DFT results

Task: estimate the r2SCAN result for HfNF (space group F-43m).
Answer: mean electron effective mass 1.16 electron masses

Q: What does rSCAN give for InAlO3 (space group P63/mmc) (at 1.5 GPa)?
A: The mean electron effective mass is 0.30 electron masses.

Q: What does mBJ give for sarcopside-type Ni3P2O8 (space group P21/c)?
A: The mean electron effective mass is 3.48 electron masses.

Task: estimate the PBEsol result for In₂Ga₃P₅ (space group R3m).
Answer: mean electron effective mass 0.11 electron masses

Task: estimate the PBE result for CsKAgLaCl₆ (space group F-43m).
Answer: mean electron effective mass 0.63 electron masses

Q: What does PBE give for Mg₃Zn₅O₈ (space group Pm)?
A: The mean electron effective mass is 0.24 electron masses.

Q: What does PBEsol give for Al₅P₂As₃ (space group Imm2) (cell parameters taken from Ga₅P₂As₃) (remark: doubtful)?
A: The mean electron effective mass is 0.31 electron masses.

Task: estimate the PBEsol result for Al3PAs2 (space group P3m1).
Answer: mean electron effective mass 0.32 electron masses

Task: estimate the PBE+D3 result for Sn₃S₅Se (space group P3m1).
Answer: mean electron effective mass 0.38 electron masses

Q: What does PBE+U give for Pb2HfTiO6 (space group Pmm2) (+0.8% biaxial strain in the (001) plane)?
A: The mean electron effective mass is 0.32 electron masses.

Q: What does revPBE give for CdZnTiSe₄ (space group I-4) (remark: doubtful)?
A: The mean electron effective mass is 0.88 electron masses.

Task: estimate the r2SCAN result for hafnium germanate (HfGeO₄) (space group P-42₁m).
Answer: mean electron effective mass 0.49 electron masses

Q: What does PBE give for TlReS4 (space group I41/amd) (at 3 GPa) (remark: doubtful)?
A: The mean electron effective mass is 0.61 electron masses.

Task: estimate the PBE result for SnCaHf₂O₆ (space group Amm2).
Answer: mean electron effective mass 0.86 electron masses

Q: What does r2SCAN give for SnGe₄SeTe₄ (space group Cm) ((010) biaxial strain, ε = -1%)?
A: The mean electron effective mass is 0.25 electron masses.

Q: What does PBE give for HgCd₂Zn₂S₅ (space group R3m) ((0001) biaxial strain, ε = +1%)?
A: The mean electron effective mass is 0.10 electron masses.